DFT results

We ran BSE on r2SCAN on barium bismuth oxide (Ba₅Bi₂O₂) in P4/mmm and found that its linear dichroism at the O 1s absorption edge is 1.12 Mb and its BSE core-exciton binding energy of the first O K-edge peak is -1.2 eV.
When the Cu-Sn compound CuSn₂ in Fm3̄m is calculated with the Boltzmann equation for a metal (on r2SCAN's electron-phonon coupling, with PBEsol's spin-orbit correction), the r2SCAN electron mean free path at room temperature, including any spin-orbit correction is 11.2 nm, the ρph(300 K) from r2SCAN with any SOC correction is 8.23 μΩ-cm, the line resistivity at 8 nm linewidth and 300 K (square cross-section, r2SCAN with any spin-orbit coupling correction) is 15.8 μΩ-cm, the Drude relaxation time at room temperature (r2SCAN, with any spin-orbit correction) is 8.1 fs, the ρ_max/ρ_min over crystal directions is 1.00 and the electron-phonon resistivity at room temperature along the direction of highest conductivity is 8.23 μΩ-cm.
We ran HSE on strontium cadmium oxide (Sr₃CdO₄) in Pm3̄m and found that its mean atomic volume is 16 Å³ per atom.
We ran rev-vdW-DF2 on 2H-NbSe₂ and found that its magnetization M is 0.0 Bohr magnetons per atom.